First-principles data

Ti2ZnGa (P4/mmm), neutral Ga-on-Zn antisite defect, 32-atom host supercell by HSE06 => density of states within about 0.4 eV of the Fermi level 0.582 states/eV per atom
YScCS (R3m) by r2SCAN => lattice constant a 3.591 Å, lattice constant c 18.40 Å, density 4.312 g/cm³, mean distance to the nearest neighbour 2.488 Å, shortest distance between two atoms 2.406 Å